Computed values

According to r²SCAN-D4/SMD//B3LYP-D4, the cleavage of the Ga–P bond by HF in water for the Ga(OH)$_{2}$(H$_{2}$O)-PH$_{2}$ cluster model of GaP (no further explicit waters, etchant at 1 mol/L, a path on which the metal first binds the new group) (remark: this method missed its lab check; in ωB97M-V/SMD it lies below a neighboring minimum, so is no barrier from that side; includes the metal's uptake of water; the metal may hold too few waters) has a G(TS3, Ga-P breaking) − ΣG(isolated reactants) at 25 °C of -33.5 kJ/mol.
At the r²SCAN with semicore states level, an O atom (bonded to 3 Ga at 1.87 to 2.10 Å) in glassy Ga$_{2}$O$_{3}$ (non-defective cell, melt-quench realization 6) (remark: such values missed their lab check; a learned potential made the glass) shows an oxygen-17 quadrupolar coupling C_Q of 4.17 MHz.
According to HISS, Al-site Zr near the a-ZrO$_{2}$/a-Al$_{2}$O$_{3}$ interface (2.0 Å from interface 1 in a-Al$_{2}$O$_{3}$, coordinated by 5 O) (remark: one site in one model; shallow levels aren't counted) has a thermodynamically stable charge state for all Fermi levels in the gap of amorphous ZrO$_{2}$ of 1 e.
At the HSE06 on r²SCAN geometries level, an O atom (bonded to 4 Zn; 2.99 Å from the defect) at an O vacancy (charge +2; the missing O was bonded to 1 In, 1 Ga and 2 Zn; nearest metals Zn at 2.1 Å, Zn at 2.3 Å, In at 2.4 Å, Ga at 2.4 Å and Zn at 3.3 Å) in amorphous In-Ga-Zn oxide (In:Ga:Zn = 2:1:3) (remark: such values missed their lab check; a learned potential made the glass) shows an oxygen-17 quadrupolar coupling C_Q of -1.89 MHz.
At the rev-vdW-DF2 level, Al(N(CH$_{3}$)$_{2}$)2(ads) + CuI(ads) → Al(N(CH$_{3}$)$_{2}$)2I(ads) + Cu(ads) on η2-CuAl(001) with mixed Al/Cu termination, axes b < c < a (remark: this method puts whole depositions too far uphill) shows a reaction energy E$_{rxn}$, non-interacting separate adsorbates of 0.34 eV.
According to r²SCAN ΔSCF on r²SCAN+rVV10 geometries, a surface Ta atom (bonded to 6 O; 3.8 Å below the adsorbate-free surface's top heavy atom) beside the adsorbed product of the step O-H* + O-Ta(NtBu)(NEt2)2* → (O)2Ta(NtBu)(NEt2)* + HNEt2 (earlier: Ta(NtBu)(NEt2)3 binds at O-H and loses NEt2 as HNEt2) on amorphous Ta$_{2}$O$_{5}$ with 4.7 OH groups/nm² (θ = 0.79 nm⁻²) (remark: its lab check passed, but had no case like this; one small patch, and a learned potential made the glass; the surface is metastable, as it has a lower form; its calibration, in a metal, may not carry over; the product may have lower forms; less sure for a transition metal in a compound) has a Ta 4f7/2 core-level binding energy (CLBE, from the surface's pre-adsorption vacuum level, aligned to one measured peak) of 31.02 eV.
At the r²SCAN+rVV10 level, a C atom (bonded to 3 H and C) of intact adsorbed Pt(MeCp)Me3 on (2×2)-O_hcp/Ru(0001) at θ_O = 0.25 (θ = 0.99 nm⁻²) (remark: partly dissociated, with a bond stretched by over 18%) shows a height z (z = 0 at the top heavy atom of the adsorbate-free surface) of 2.4 Å.
At the transition-state theory on RPBE with PBEsol's prefactor level, Si/Rh(110) (single adatom) (remark: the same calculation in r2SCAN+rVV10 missed its lab check on barriers; the prefactor is assumed, and may be tenfold off) shows an adatom-surface atom exchange rate per path at 25 °C of 8500 s⁻¹, an adatom-surface atom exchange rate per path at 100 °C of 450000 s⁻¹, an adatom-surface atom exchange rate per path at 250 °C of 4.1e+07 s⁻¹ and an adatom-surface atom exchange rate per path at 400 °C of 5e+08 s⁻¹.
According to rev-vdW-DF2, a cluster of 5 Re atoms on a MoS$_{2}$ monolayer (most stable configuration found, no reaction with the surface) (remark: the same calculation in r2SCAN+rVV10 missed its lab check; the intact adatom is only metastable) has an average adatom–adatom binding energy per atom of the cluster, isolated-adatom reference (positive = attractive) of 3.02 eV.
At the HSE06 level, an added F atom (bonded to 1 Si at 1.57 Å; 4.2 Å into the amorphous SiO2 from the interface) at a Si dangling bond (backed by three O) with added F (charge 0; 4.0 Å into the amorphous SiO2 from the interface) in a stack of model 4 of the SiO$_{2}$/Si(001) interface (remark: one small model of the interface) shows a ground-state IAO charge of F of -0.53 e.
At the r²SCAN+rVV10 level, the vacancy left by removing a top Al atom (originally bonded to 6 F) and 3 F on (01$\bar{1}$2) surface of α-AlF$_{3}$ at its hexacoordinate site (surface area of 1.92 nm² per cell) (remark: not checked against measurements) shows a change in energy once the other metal atoms can change sites of -0.47 eV.
According to HSE06-D3(BJ)//r²SCAN+rVV10 with a CCSD(T) cluster correction, the reaction O-H* + O-SnMe(NMe2)2* → (O)2SnMe(NMe2)* + HNMe2 (later ligand exchange; following O-H* + SnMe(NMe2)3 → O-SnMe(NMe2)2* + HNMe2; the grafted Sn is bonded to one O of the surface) on amorphous SiO$_{2}$ with a surface OH density of 4.1 nm⁻² (in-plane supercell area of 1.45 nm²) (remark: not checked against measurements; one patch of a glass that a learned potential made) has an E(separated products) − E(initial state) of 0.61 eV, a ΔE to the adsorbed products (before desorption) of -0.41 eV and a desorption energy of the gas-phase product of 1.02 eV.
At the HSE06 (partly with r²SCAN force constants) + T-matrix and Boltzmann transport level, the Y$_\text{In}$ defect in bixbyite indium sesquioxide (No. 206) (In site with C2 symmetry, charge state +2, free-carrier scattering neglected, defect concentration 1 × 10²⁰ cm⁻³) (remark: the same calculation in r2SCAN missed its lab check on dopants that give free carriers; the defect's scattering is probably a little low) shows a mean inverse phonon lifetime at 0.5 THz from defect-induced force-constant changes alone of 0.060 ns⁻¹, a mean inverse phonon lifetime at 1 THz from defect-induced force-constant changes alone of 0.92 ns⁻¹, a mean inverse phonon lifetime at 1.5 THz from defect-induced force-constant changes alone of 4.7 ns⁻¹, a mean inverse phonon lifetime at 2 THz from defect-induced force-constant changes alone of 17 ns⁻¹, a mean inverse phonon lifetime at 3 THz from defect-induced force-constant changes alone of 78 ns⁻¹ and a mean inverse phonon lifetime at 4 THz from defect-induced force-constant changes alone of 80 ns⁻¹.
According to r²SCAN+rVV10, the band of the wag of CH2 bonded to C and three Mo (one mode per cell) at the reacting site after the step ZnEt2 → ZnEt* + Et* on bare (110)-oriented Mo (in-plane cell area of 1.1 nm²) (remark: not checked against measurements; the product may have lower forms) has an I$_{IR}$ per cell (E ⊥ surface) of 1.5 km/mol.
According to HSE06 ΔSCF on r²SCAN+rVV10 geometries, a C atom (in C6H18HfN3; bonded to 3 H and N; one of 6 alike) of the adsorbed product of the step N-H* + Hf(NMe2)4 → N-Hf(NMe2)3* + HNMe2 on AlN(10$\bar{1}$0) with coadsorbed NH$_{2}$ and H, one on each first-layer Al and N atom, respectively (θ = 1.08 nm⁻²) (remark: not checked against measurements; the product may have lower forms) has a carbon 1s core-electron binding-energy shift relative to C bonded to 3 H and N in gaseous Hf(NMe2)4, averaged over 8 such atoms of -1.49 eV.
At the PBEsol ΔSCF on r²SCAN geometries level, an Al atom (bonded to 4 O at 1.75 to 1.91 Å and 1 F at 1.81 Å; bonded to the added F; 3.0 Å into the amorphous Al2O3 from the electrode's outer plane) at F on O's site (1.8 Å into the amorphous Al2O3 from the electrode's outer plane) in a stack of W(110)/a-Al$_{2}$O$_{3}$/W(110) (+6.2 O/nm²) (remark: atoms' shifts narrowly missed their lab check; one small model of the interface; the stack has a lower, rebuilt form; includes a wider rearrangement of the stack; atoms move off their sites; the frozen core made Al's shifts 12% off in test molecules) shows an Al 2p core-level shift (CLS) referenced to the same atom in the defect-free cell of 0.03 eV, an Al 2p initial-state shift referenced to the same atom without the defect of -0.01 eV and a final-state (screening) contribution to the Al 2p binding energy shift relative to the same atom in the defect-free structure of 0.04 eV.